DFT results

formula  case  theory  remark  maximum pinhole diameter after loss of the most weakly bound molecule [Å]  vdW surface coverage fraction  diameter of the largest pinhole in the layer [Å]  ⟨z_top⟩ of the adsorbed molecules relative to the surface [Å]
non-crystalline SiO2 with 4.1 surface OH groups per square nanometer  full inhibitor layer of 2,2,6,6-tetramethyl-3,5-heptanedione (enol) (bound by Hthd + OH* → C11H19O2* + H2O), surface cell area 1.45 nm², 1.4 molecules nm⁻²  r2SCAN+rVV10  one patch of a glass that a learned potential made; the full layer is unfavourable at 200 °C and 100 Pa; the slab has a lower form  6.9  0.73  3.4  4.9
hexagonal-phase La2O3(0001) hydroxylated to 10.0 OH groups/nm²  full inhibitor layer of (dimethylamino)trimethylsilane (bound by SiMe3(NMe2) + H* → SiC3H9* + C2H7N), surface cell area 1.20 nm², 2.5 molecules nm⁻²  r2SCAN+rVV10  the slab has a lower form; this layer may not form  6.1  0.82  1.1  3.6
a-Si3N4 with 4.3 NH2/nm² and 4.3 NH/nm²  full inhibitor layer of isopropanol (bound by iPrOH → C3H7O* + H*, opening a bond of the surface), surface cell area 1.16 nm², 1.7 molecules nm⁻²  r2SCAN+rVV10  one more molecule would fit; one patch of a glass that a learned potential made; sensitive to the site; the slab has a lower form; this layer may not form  8.3  0.41  6.1  3.8
non-crystalline Al2O3 with 7.2 surface OH groups per square nanometer  full inhibitor layer of butyl(dimethylamino)dimethylsilane (bound by SiMe2(nBu)(NMe2) + H* → SiC6H15* + C2H7N), surface cell area 1.11 nm², 2.7 molecules nm⁻²  r2SCAN+rVV10  one patch of a glass that a learned potential made; the slab has a lower form  3.7  0.95  0.9  5.5
Si0.5Ge0.5(100)-(2×1), with one H on each dimer atom  full inhibitor layer of aniline (bound by aniline → C6H6N* + H*, opening a bond of the surface), 1.22 nm² cell, 3.3 molecules per nm²  r2SCAN+rVV10  this layer may not form  3.7  0.94  1.1  5.2
bare W(110)  full inhibitor layer of ethanethiol (bound by EtSH → C2H5S* + ½ H2), 1.48 nm² cell, 6.1 molecules per nm²  r2SCAN+rVV10  the full layer's count is a toss-up  3.2  0.99  0.3  5.5
amorphous MoO3 with 4.1 OH/nm² (model of the native oxide on Mo)  full inhibitor layer of pyridine (bound by pyridine → C5H4N* + H*), surface cell area 1.46 nm², 2.0 molecules nm⁻²  r2SCAN+rVV10  its electronic state is in doubt; not fully relaxed; one more molecule would fit; one patch of a glass that a learned potential made; sensitive to the site; some protons have moved; this layer may not form  7.9  0.52  6.6  2.1
pristine (100) surface of TiN  full inhibitor layer of 1,2,4-triazole (bound by triazole → C2H2N3* + ½ H2), surface cell area 1.78 nm², 5.6 molecules nm⁻²  r2SCAN+rVV10  -  1.8  0.94  1.1  4.1
non-crystalline TiO2 with 4.1 surface OH groups per square nanometer  full inhibitor layer of butanethiol (bound by BuSH + OH* → C4H9S* + H2O), surface cell area 1.46 nm², 2.7 molecules nm⁻²  r2SCAN+rVV10  one patch of a glass that a learned potential made; the full layer is unfavourable at 200 °C and 100 Pa  4.2  0.84  2.0  3.1
clean (111) surface of copper  full inhibitor layer of (dimethylamino)dimethyl(octyl)silane (bound by SiMe2(nOct)(NMe2) → SiC12H28N* + ½ H2), surface cell area 1.48 nm², 1.3 molecules nm⁻²  r2SCAN+rVV10  -  6.5  0.96  1.1  7.3
clean (110) surface of molybdenum  full inhibitor layer of bis(dimethylamino)dimethylsilane (bound by SiMe2(NMe2)2 → SiC6H17N2* + ½ H2), surface cell area 1.54 nm², 2.0 molecules nm⁻²  r2SCAN+rVV10  the full layer is bonded otherwise than a lone molecule  5.2  0.94  1.3  5.6
bare Ru(0001)  full inhibitor layer of bis(dimethylamino)dimethylsilane (bound by SiMe2(NMe2)2 → SiC6H17N2* + ½ H2), 1.57 nm² cell, 1.9 molecules per nm²  r2SCAN+rVV10  -  5.4  0.93  1.3  5.5
clean (111) surface of platinum  full inhibitor layer of butylphosphonic acid (bound by BuPO3H2 → PC4H10O3* + ½ H2), surface cell area 1.67 nm², 4.8 molecules nm⁻²  r2SCAN+rVV10  the full layer is bonded otherwise than a lone molecule  1.4  1  0.2  7.8
non-crystalline HfO2 with 6.7 surface OH groups per square nanometer  full inhibitor layer of tris(dimethylamino)(methyl)silane (bound by SiMe(NMe2)3 + H* → SiC5H15N2* + C2H7N), surface cell area 1.19 nm², 1.7 molecules nm⁻²  r2SCAN+rVV10  one patch of a glass that a learned potential made; this layer may not form  7.4  0.74  3.2  4.0